r2SCAN+rVV10 gives an S atom (bonded to 2 C, and to Ta of the surface) of intact adsorbed thiophene on clean cubic TaN(100) in a distorted geometry (coverage 0.65 × 10¹⁴ cm⁻²) (remark: the thin slab distorts; the surface is metastable, as it has a lower form) a shortest bond length S-C of 1.87 Å, a longest bond length S-C of 1.88 Å, a bond length S-Ta (to the surface) of 2.62 Å and a height above the adsorbate-free surface's top heavy atom of 1.8 Å.